First-principles data

formula  system  method  e33^clamped-ion [C/m2]  e33, ionic part [C/m2]  clamped-ion elastic modulus C33 [GPa]
wurtzite AlN alloyed with Mg and Zr at 4.17% and 4.17% of the cation sites, respectively  cell and ions relaxed to zero stress, one Al44Mg2Zr2N48 SQS cell, single ferroelectric domain  r2SCAN+rVV10  -0.45  2.17  449
wurtzite AlN with Mg on 4.17% of the cation sites and Ge on 4.17% of the cation sites  stress-free, one quasi-random Al44Mg2Ge2N48 cell, single domain  r2SCAN+rVV10  -0.43  1.92  468
polar Pca2₁ phase of ZrO2 with 6.25 cat.% La and 6.25 cat.% Ta  zero stress, single Zr28La2Ta2O64 SQS, single domain, axis 1 ∥ long axis, axis 3 ∥ P (fluorite reference)  r2SCAN+rVV10  0.65  -2.57  417
wurtzite BeO containing 4.17 at.% magnesium relative to total cations  cell and ions relaxed to zero stress, one Be46Mg2O48 SQS cell, single ferroelectric domain  r2SCAN+rVV10  -0.56  1.03  506